| Crystal | Space group | Theory | Quadrupole coupling size (Ga) [MHz] | Highest NQR line (Ga) [MHz] | Field gradient Vzz (Al) [×10²¹ V/m²] | Field gradient's asymmetry (Al) | Quadrupole coupling size (Al) [MHz] | Highest NQR line (Al) [MHz] |
|---|---|---|---|---|---|---|---|---|
| SrPt4Ga2Al | R-3m, no. 166 | r²SCAN | 41.2 | 20.6 | -0.55 | 0.00 | 1.95 | 0.586 |